Computed values

tetragonal Fe8Rh [I4/mmm] / DFT (r2SCAN) / mass density: 8.34 g/cc / decomposition energy ΔE_d (compound minus competing phases): 1 meV atom⁻¹ / E_coh: 4.82 eV/atom / N(E_F): 0.67 per eV per atom
hexagonal FeSb2Sc6 [P-62m] / DFT (r2SCAN) / mass density: 4.73 g/cc / decomposition energy ΔE_d (compound minus competing phases): 19 meV atom⁻¹ / E_coh: 4.38 eV/atom / N(E_F): 0.65 per eV per atom
GaGeO3 [P-31m] / DFT (r2SCAN) / mass density: 5.05 g/cc / decomposition energy ΔE_d (compound minus competing phases): 46 meV atom⁻¹ / E_coh: 4.82 eV/atom
monoclinic BiCs2HgI6 [P2_1/c] / r2SCAN+rVV10 / mass density: 5.28 g/cc / decomposition energy ΔE_d (compound minus competing phases): 54 meV atom⁻¹ / E_coh: 2.32 eV/atom / N(E_F): 0.24 per eV per atom
monoclinic HfNiPZr [P2_1/m] / DFT (r2SCAN) / mass density: 9.09 g/cc / decomposition energy ΔE_d (compound minus competing phases): -12 meV atom⁻¹ / N(E_F): 0.45 per eV per atom
orthorhombic MgO3Te [Pbca] / DFT (r2SCAN) / mass density: 4.56 g/cc / decomposition energy ΔE_d (compound minus competing phases): 16 meV atom⁻¹ / E_coh: 4.40 eV/atom
hexagonal O5SiSr3 [P6_3mc] / DFT (r2SCAN) / mass density: 4.31 g/cc / decomposition energy ΔE_d (compound minus competing phases): 44 meV atom⁻¹ / E_coh: 5.88 eV/atom
rock-salt AsSc [Fm-3m] / DFT (r2SCAN) / mass density: 4.85 g/cc / decomposition energy ΔE_d (compound minus competing phases): -408 meV atom⁻¹ / E_coh: 5.03 eV/atom / N(E_F): 0.11 per eV per atom; vs expt.: cohesive energy = 945 kJ/mol (heats of formation)
Li3YMg4 [Im-3m] / DFT (r2SCAN) / mass density: 1.78 g/cc / decomposition energy ΔE_d (compound minus competing phases): 140 meV atom⁻¹ / E_coh: 1.89 eV/atom / N(E_F): 0.73 per eV per atom
Ba3Bi5 [Fdd2] / r2SCAN+rVV10 / mass density: 7.82 g/cc / decomposition energy ΔE_d (compound minus competing phases): 2 meV atom⁻¹ / E_coh: 3.33 eV/atom / N(E_F): 0.38 per eV per atom
monoclinic Se3Zr2 [C2/m] / r2SCAN+rVV10 / mass density: 6.09 g/cc / decomposition energy ΔE_d (compound minus competing phases): 11 meV atom⁻¹ / E_coh: 5.60 eV/atom / N(E_F): 0.49 per eV per atom
cubic Mo3N4Ti [Pm-3m] / DFT (r2SCAN) / mass density: 8.03 g/cc / decomposition energy ΔE_d (compound minus competing phases): 310 meV atom⁻¹ / N(E_F): 0.55 per eV per atom
Li2Mn3(BO3)3 [P-1] / r2SCAN+U / mass density: 3.32 g/cc / decomposition energy ΔE_d (compound minus competing phases): 48 meV atom⁻¹
Sc6HO [P-31c] / DFT (r2SCAN) / mass density: 3.28 g/cc / decomposition energy ΔE_d (compound minus competing phases): 52 meV atom⁻¹ / E_coh: 4.55 eV/atom / N(E_F): 0.80 per eV per atom
rhombohedral Ca3O6U [R-3] / DFT (r2SCAN) / mass density: 4.95 g/cc / decomposition energy ΔE_d (compound minus competing phases): -44 meV atom⁻¹ / E_coh: 6.30 eV/atom
trigonal C3Hf2Ti [P-3m1] / DFT (r2SCAN) / mass density: 10.40 g/cc / decomposition energy ΔE_d (compound minus competing phases): 40 meV atom⁻¹ / E_coh: 7.72 eV/atom / N(E_F): 0.13 per eV per atom